DFT results

Task: estimate the r2SCAN result for YNiAl2 (Cmcm).
Answer: pressure coefficient of the highest zone-center phonon frequency 4.56 cm⁻¹ per GPa, Grüneisen parameter γ of the highest Γ-point mode 1.18, dω/dP of the highest Raman-active mode 4.56 cm⁻¹ per GPa, lowest Grüneisen coefficient of Brillouin-zone-centre vibrations with frequencies exceeding 50 cm⁻¹ 0.64, bulk modulus from hydrostatic compression 95 GPa and frequency of the highest optical mode at q = 0 neglecting LO–TO splitting 367 1/cm